Simulation summary

| Formula | Theory | Remark | Segregation energy of the defect from the IrAl lattice interior (negative = trapped at the boundary) [eV] |
|---|---|---|---|
| migration of the complex of substitutional Ta and a vacancy on Al sites along the Σ3 (111) symmetric tilt grain boundary about [1-10] in CsCl-structured IrAl | RPBE | not checked against measurements | -0.28 |